According to r2SCAN+D4, SiPCl (No. 29) has a magnetic moment of 0.00 μB/atom. At the r2SCAN+rVV10 level, ScYCl3 (No. 12) shows a magnetic moment of 0.00 μB/atom. At the r²SCAN level, ZrSbAs (No. 129) shows a magnetic moment of 0.00 μB/atom. According to r²SCAN, PtIrCsAs2 (No. 119) has a magnetic moment of 0.00 μB/atom. According to r²SCAN, Zn2VO3(IO4) (Pc) has a magnetic moment of 0.00 μB/atom. According to GGA-PBEsol, ZnCuPt2Li2 (No. 187) has a magnetic moment of 0.00 μB/atom. At the r²SCAN level, K2Si2O5 (No. 41) shows a magnetic moment of 0.00 μB/atom. According to r²SCAN, ThNa2Sb2 (No. 164) has a magnetic moment of 0.00 μB/atom.